{"formula": "SnSSe(001) surface", "sg": "F-43m, no. 216", "case": "thickness t = 10.6 Å", "xc": "DFT (PBEsol)", "E_vac − E_CBM [eV]": 5.3}
{"formula": "C15 PuPt2", "xc": "DFT (r2SCAN)", "DOS near E_F (about ±0.4 eV) [states/eV per atom]": 1.591, "spin polarisation near the Fermi level [%]": 71.36, "max. atomic spin moment m_s [μ_B]": 5.276}
{"formula": "TaIr(100) surface", "sg": "Pmma, no. 51", "case": "thickness t = 13.7 Å", "xc": "DFT (r2SCAN)", "computed band gap [eV]": 0.0}
{"formula": "Ca5ZnO6", "sg": "C2/m, no. 12", "xc": "r2SCAN+D3(BJ)", "remark": "doubtful", "orientationally averaged effective hole mass (harmonic average) [m_e]": 1.288}